With DFT (r2SCAN), we obtain for NaNpO4 [C2/m] a net magnetic moment μ of 0.0 μ_B/atom.

Calculations on MgFeSi2N4 [Pc, No. 7] with DFT (r2SCAN) yield a G of 106 GPa and an elastic modulus of 271 GPa.

With DFT (r2SCAN), we obtain for Bi4Si3O12 (bismuth orthosilicate) [I-43d, No. 220] a calculated hydrostatic band-gap deformation potential (∂Eg/∂ ln V) of -1.57 eV, a pressure derivative of the band gap of 24.0 meV per GPa and a calculated volume deformation potential of the minimum direct band gap of -0.83 eV.

Calculations on V5Mn4Fe2 [R-3m] with DFT (r2SCAN) yield an E_form of -0.2 eV per atom.

With DFT (r2SCAN), we obtain for the (101) surface of Nd7Sc8ThO24 [Pm] a surface energy σ of 1.3 J/m².

Calculations on β-thallium tellurite with DFT (r2SCAN) yield an E_form of -1.0 eV per atom.

Calculations on Y3Rh4 [R-3] with DFT (r2SCAN) yield a density of 8.54 g/cm3, a cohesive energy Ec of 5.63 eV per atom and a density of states at the Fermi level of 0.539 per eV per atom.

With hybrid DFT (HSE06), we obtain for Cd2SiO4 (cadmium orthosilicate) [R-3, No. 148] a calculated E_gap of 3.5 eV.